Calculated properties

Within r2SCAN, Sc2NbPd9 (space group P4/mmm) is found to have an intraband plasma frequency of 3.21 eV, a r.m.s. Fermi speed of 6.28 ×10⁵ m/s, a ρλ of 32.1 ×10⁻¹⁶ Ω m², a smallest principal plasma frequency of 2.95 eV, a maximum plasma frequency of 3.33 eV and a ρλ along the most favorable axis of 29.9 ×10⁻¹⁶ Ω m².
FeAl3Si2 (space group Pbcn) was studied in r2SCAN, where its mean Bader charge on iron atoms equals -2.77 e, its mean Bader charge on aluminum atoms equals 1.72 e and its mean Bader charge on silicon atoms equals -1.19 e.
Within r²SCAN+rVV10, BiCuTe2 (space group Pnma) is found to have a computed electronic band gap of 0.36 eV.
BaLaAuTeS2 (space group Cmcm) was studied in r²SCAN+rVV10, where its energy above the hull (EAH) equals 115 meV per atom, its cohesive energy Ec equals 4.88 eV atom⁻¹, its crystal density equals 6.18 g cm⁻³ and its formation enthalpy with spin-orbit coupling equals -1.723 eV atom⁻¹.
Within r²SCAN+rVV10, Cs3Al2As3 (space group P2_1/m) is found to have a density of states effective mass for electrons of 0.51 m_e, a CB effective density of states at 300 K of 9.1e+18 cm⁻³, an energy separation between the two lowest conduction bands of 0.19 eV, a mh of 1.4 m_e, a hole density-of-states effective mass of 2.6 m_e and a valence band effective density of states Nv at 300 K of 1e+20 cm⁻³.
Sc3RhGa2 (space group P4/mmm) was studied in r2SCAN, where its absorptive part of the interband relative permittivity at 0.5 eV equals 16, its absorptive part of the interband relative permittivity at 0.75 eV equals 19, its absorptive part of the interband relative permittivity at 1 eV equals 30, its absorptive part of the interband relative permittivity at 1.25 eV equals 39, its absorptive part of the interband relative permittivity at 1.5 eV equals 31 and its absorptive part of the interband relative permittivity at 2 eV equals 23.
ordered Mg0.2Zn0.8Au (space group P4/mmm) was studied in r2SCAN, where its Au 5d orbital occupancy per atom equals 9.8, its mean energy of the filled gold 5d states measured from the Fermi level equals -5.13 eV, its Zn 3d orbital occupancy per atom equals 10 and its mean energy of the filled zinc 3d states measured from the Fermi level equals -7.92 eV.
Y5Rh4Pt (space group P4/mmm) was studied in r2SCAN, where its ΔHf equals -0.95 eV atom⁻¹.